Calculations on Ni₂As (P4/nmm) with DFT-PBEsol (remark: without LO-TO splitting) yield a top zone-centre optical mode of 286 1/cm.
Calculations on SrCd₂Bi₂ (P3̄m1) with PET-MAD-S 1.6 (machine-learned potential) (remark: without LO-TO splitting) yield a top zone-centre optical mode of 118 1/cm.
Calculations on KInO₂ (P6₃/mmc) (-1% equibiaxial strain in (112̄0)) with hybrid DFT (HSE06) (remark: without LO-TO splitting) yield a top zone-centre optical mode of 528 1/cm.
Calculations on cubic BaNbO₃ with DFT (LDA) (remark: without LO-TO splitting) yield a top zone-centre optical mode of 586 1/cm.
Calculations on BaSrPtBr (P2₁/m) with DFT (r2SCAN) (remark: without LO-TO splitting) yield a top zone-centre optical mode of 136 1/cm.
Calculations on KGaTe₂ (I4/mcm) with PET-OMAD-S (machine-learned potential) (remark: without LO-TO splitting) yield a top zone-centre optical mode of 216 1/cm.
With DFT (r2SCAN), we obtain for SrHgC₂O₆ (R3̄) (remark: without LO-TO splitting) a top zone-centre optical mode of 1383 1/cm.
With DFT-PBEsol, we obtain for TiTe2 (Fd-3m) (remark: without LO-TO splitting) a top zone-centre optical mode of 256 1/cm.
With DFT-PBEsol, we obtain for RbAu₃S₂ (P3̄m1) (remark: without LO-TO splitting) a top zone-centre optical mode of 343 1/cm.
With DFT-PBEsol, we obtain for Ag₂CuSn (P4/mmm) (remark: without LO-TO splitting) a top zone-centre optical mode of 168 1/cm.
With DFT-PBEsol, we obtain for Ta3MoSnP3 (Amm2) (remark: without LO-TO splitting) a top zone-centre optical mode of 381 1/cm.
With DFT-PBEsol, we obtain for NaInO2 (P63/mmc) (remark: without LO-TO splitting) a top zone-centre optical mode of 509 1/cm.
Calculations on RuCuZn (P4/nmm) (on the lattice of RuCuAl) with hybrid DFT (HSE06) (remark: without LO-TO splitting) yield a top zone-centre optical mode of 300 1/cm.
Calculations on InGe2Sb (I-42d) with DFT-PBEsol (remark: without LO-TO splitting) yield a top zone-centre optical mode of 221 1/cm.
With PET-OMat-S (machine-learned potential), we obtain for AgCu (Pm3̄m) (remark: without LO-TO splitting) a top zone-centre optical mode of 183 1/cm.
With hybrid DFT (HSE06), we obtain for AlBAs2 (P-4m2) (+1.5% biaxial strain in the (001) plane) (remark: without LO-TO splitting) a top zone-centre optical mode of 630 1/cm.